Computed values

TiO₂(110) (rutile, clean surface), surface O atom (bonded to 2 Ti, and to Si of the adsorbate; 0.1 Å above the adsorbate-free surface's top heavy atom) beside the adsorbed product of the step SiMe3(NMe2) → SiMe3* + NMe2*, coverage 0.87 × 10¹⁴ cm⁻² by r²SCAN+rVV10 (remark: the product may have lower forms) -> O–Ti bond length 2.04 angstrom, O–Si bond length to the adsorbate 1.69 angstrom
O-terminated TiN(111) (1 ML of O on the sites of the next N layer, with H on one third of the O atoms), surface O atom (bonded to 3 Ti, and to Al of the adsorbate; level with the adsorbate-free surface's top heavy atom) beside intact adsorbed AlMe3, coverage 1.08 × 10¹⁴ cm⁻² by r²SCAN+rVV10 (remark: an idealized termination) -> O–Ti bond length 2.07 angstrom, O–Al bond length to the adsorbate 1.91 angstrom